Computed values

HISS gives a (010) slab of MgCdZn3Te5 (thickness t ≈ 9 Å (ordered-cell indices), Se substitution at the outermost Te sites) an electron affinity of 3.41 eV.
BLYP+D3 gives NaLi2LaP2 (10-10) [P-3m1, #164] (11.1 Å thick film) an electron affinity of 2.62 eV.
revTPSS gives a sheet of InAlS2Se [Cmc21] (2 layers) an electron affinity of 4.50 eV.
HSE06 predicts that the (11-20) surface of NaTbSe2 [R-3m] (8.2 Å film) (remark: doubtful: this k-mesh is coarse for a metal) has an electron affinity of 2.49 eV.
PBEsol predicts that ordered Mg0.5Cd0.5Te (010) [Cm, #8] (6.9 Å thick film) has an electron affinity of 3.57 eV.
HSE03 gives rutile VO2 (101) (4.8 Å thick film) (remark: doubtful) an electron affinity of 4.96 eV.
HSE06 predicts that MgCdZnSe3 (11-20) [P3m1, #156] (4.2 Å thick film) has an electron affinity of 3.23 eV.
TASK gives LaSeCl (100) [Pnma, #62] (11.3 Å thick film) an electron affinity of 3.65 eV.
HSE06 predicts that MgCd2Te3 (010) [Cc, #9] (20.6 Å thick film) has an electron affinity of 3.62 eV.
r²SCAN+SOC gives BaAgP (11-20) [P6_3/mmc, #194] (4.4 Å thick film) an electron affinity of 2.18 eV.
HSE06+D3 gives a nanosheet of CdBr2 [R-3m, #166] (1-layer slab) an electron affinity of 3.55 eV.
HSE06 gives InAlPAs (010) [Cm, #8] (4.1 Å thick film) an electron affinity of 3.41 eV.
HSE06 predicts that a nanosheet of SnPtO4 has an electron affinity of 4.69 eV.
HSE06 gives Li2NbVSe4 (11-20) [P-6m2, #187] (8.6 Å thick film) (remark: doubtful) an electron affinity of 4.19 eV.
PBEsol gives Cd2ZnS2Te (11-20) [P3m1, #156] (10.4 Å thick film) an electron affinity of 4.17 eV.
HSE06 gives Cd3Zn2S3Te2 (010) [Cm, #8] (8.3 Å thick film) an electron affinity of 3.59 eV.